Computed values

Formula & Symmetry & System & Theory & Remark & Result \\
\hline
alpha-Al2O3 & R-3c & C on Al's site next to interstitial O, in its lowest form at each charge & DD-r2SCAN & not checked against measurements & (+1/-1) CTL above the VBM 4.04 eV; pressure coefficient of ε(+1/-1) − EV 17 meV/GPa; pressure coefficient of the (+1/-1) transition level relative to the conduction band, as depth below the CBM 33 meV/GPa \\
gas-to-solid reaction forming one PtSi(s) from Pt(PF₃)₄(g) and 1/3 Si₃H₈(g), with 4 PF₃(g) and 4/3 H₂(g) as by-products & - & - & rev-vdW-DF2 & this method missed its lab check, putting depositions too far uphill & reaction energy without zero-point or thermal corrections 0.10 eV; free energy change of the reaction at 200 °C, 1 bar of each gas -2.93 eV; free energy change of the reaction at 300 °C, 1 bar of each gas -3.49 eV; free energy change of the reaction at 400 °C, 1 bar of each gas -4.05 eV \\
Al,Ga-codoped polar orthorhombic (Pca2_1) ZrO₂ with Al on 6.25% and Ga on 6.25% of the cation sites and compensating vacancies on 3.12% of the O sites & - & zero external stress, single Zr₂₈Al₂Ga₂O₆₂ SQS cell, concerted ferroelectric switching by O migration across the cation layers via Pbcm & r2SCAN+rVV10 & the polar phase is strongly distorted; includes an atom's hop to another site & V/N_cation at the transition state 32.77 Å^3; theoretical Eg (at the transition state) 4.00 eV \\
gas-phase reaction cyclo[CH2CH2CH2CHCH] → cyclo[CH2CHCH2CHCH] + H & - & - & a collision-limit estimate on r2SCAN-D4//PBE0-D3(BJ) with Lindemann falloff & not checked against measurements & log10 of the upper limit to the rate constant in s⁻¹ at 300 °C in 100 Pa of N₂ -17.6 \\
isolated slab with 6 metal-atom layers built from bulk ferroelectric Pca21 Hf₀.₅Zr₀.₅O₂ in the (001) orientation & - & polar axis c, Hf and Zr in alternate planes, with 1 × (O replaced by N on the positive face and O replaced by F on the negative face) per 26 Å² cell & r2SCAN+rVV10 & not checked against measurements & average M–O_2c bond length on the positive polar face 1.97 angstrom; ⟨q_Bader⟩ of O_2c at the positive polar surface -1.23 e; average M–O_4c bond length on the positive polar face 2.20 angstrom; ⟨q_Bader⟩ of O_4c at the positive polar surface -1.37 e \\
Hf(OEt)4 adsorbed on hydroxylated monoclinic ZrO2(-111), with 4.5 bridging OH per nm² & - & coverage 0.56 per nm², intact & rev-vdW-DF2//r2SCAN+rVV10 & not checked against measurements; counts from the monomer, though the vapour can be largely dimers; a bond of the surface opens & E_slab+ads − E_slab − E_ads,free -3.64 eV \\
chain-C6 adsorbed on Al/Ni-terminated NiAl(110) & - & chain-C6: a chain of bare carbon atoms & rev-vdW-DF2 & - & shortest C-Ni distance (adsorbate C, surface Ni) 1.88 angstrom; shortest C-Al distance (adsorbate C, surface Al) 2.24 angstrom; longest C-C bond length in the adsorbate 1.32 angstrom \\
short-circuited Cr(001)/PbTiO₃(001)/Cr(001) capacitor with a tetragonal P4mm film & - & 17 cation planes thick, ending in PbO, bcc Cr strained to fit the film, abrupt single-domain model, planes counted from the interface that the polarization points away from & r2SCAN+rVV10 & not checked against measurements & out-of-plane polar offset Δz(cation–anion) at cation plane 13 0.47 angstrom; out-of-plane polar offset Δz(cation–anion) at cation plane 14 0.34 angstrom; out-of-plane polar offset Δz(cation–anion) at cation plane 15 0.42 angstrom; out-of-plane polar offset Δz(cation–anion) at cation plane 16 0.38 angstrom; out-of-plane polar offset Δz(cation–anion) at cation plane 17 0.03 angstrom \\
AlN (aluminum nitride) & #186 & hexagonal wurtzite, tensile loading parallel to [21̄1̄3], cell otherwise free to deform & HSE06 on r2SCAN geometries & on a coarse k-mesh that may miss the band edges & bandgap at the r2SCAN peak stress 3.44 eV \\
pristine Mo(110) & - & reaction [C6H12BO2]* + MoCl5 → Cl* + [C6H12BO2]MoCl4* at a full inhibitor layer of pinacolborane (bound by HBpin → BC6H12O2* + ½ H2; 2.6 per nm²), in-plane cell area 1.54 nm² & optB88-vdW//r2SCAN+rVV10 & not checked against measurements; from a constrained structure, not a true saddle; the adsorbed precursor is ionized, so this holds only at about one per cell & transition-state energy relative to the adsorbed state 3.77 eV \\
pristine Ru(0001) & - & RuO4 adsorbed on a full inhibitor layer of butylamine (bound by BuNH2 → C4H10N* + ½ H2; 2.5 per nm²), less one molecule per cell,, 1.57 nm² supercell, gas pressure 10 Pa & transition-state theory on r2SCAN+rVV10 & not checked against measurements; a better pose may have been missed; the adsorbed precursor has a lower state, perhaps behind a barrier; with estimated vibrations & log₁₀ of the equilibrium fractional surface coverage of the undissociated molecule at 250 °C, reactions excluded 0.0 \\
SiHCl₃ on Rh(111) & - & - & r2SCAN+rVV10//rev-vdW-DF2 & the same calculation in rev-vdW-DF2 missed its lab check; some starts fell apart, so it may be short-lived; the slab's lower magnetic state isn't used & chemisorption or physisorption energy (negative if bound) -0.77 eV; formation energy taking HCl(g), SiH₄(g) and H₂(g) as reference states -3.31 eV \\
the reaction SiF* → F* + Si* on Si-terminated hexagonal MoSi2(10-11) & - & - & harmonic transition-state theory on RPBE//rev-vdW-DF2 & - & log10(kf/s⁻¹) at 200 °C 1.0; log10(kf/s⁻¹) at 300 °C 3.0; log10(kf/s⁻¹) at 400 °C 4.5; log10 of the reverse rate constant in s⁻¹ at 300 °C, per site at unit coverages 4.1 \\
amorphous HfO₂ bearing 6.7 OH groups per square nanometer & - & O atom (in ClMoO2; bonded to Mo) of the adsorbed product of the step O-H* + MoO2Cl2 → O-MoO2Cl* + HCl, adsorbed at an areal density of 0.84/nm² & r2SCAN ΔSCF on r2SCAN+rVV10 geometries & not checked against measurements; one small patch, and a learned potential made the glass; the product may have lower forms & O 1s binding energy shift relative to O bonded to Mo in gas-phase MoO₂Cl₂ -3.05 eV; O 1s binding-energy shift excluding final-state relaxation, relative to O bound to Mo in gaseous MoO₂Cl₂ -1.76 eV; final-state relaxation contribution to the O 1s chemical shift from oxygen bonded to molybdenum in the free MoO₂Cl₂ molecule -1.29 eV \\
beta-calcium & - & - & RPBE & not checked against measurements; the lattice has imaginary phonons at 295 K in one or more functionals & SF, summed over both spins 25.6 Å⁻²; average carrier speed at the Fermi level 4.35 ×10⁵ m/s; Fermi-level DOS per atom 1.84 states/(eV atom) \\
Pb2ZrTiO6 & R3m & Mo on Ti's site & r2SCAN with HSE06 band edges & less sure for a partly filled d or f shell; a charge may not be stable; the host's gap is unsure & (+1/0) CTL above the VBM 2.62 eV; (+1/0) CTL below the CBM 1.25 eV; (0/-1) CTL above the VBM 2.81 eV; (0/-1) CTL below the CBM 1.07 eV \\